Cs2K2ZnBiP (R3m); rMGGAC; hole eff. mass (directional harmonic avg.): 1.622 mₑ
Ca4N2HBr (R-3m); PBEsol (remark: doubtful); hole eff. mass (directional harmonic avg.): 2.654 mₑ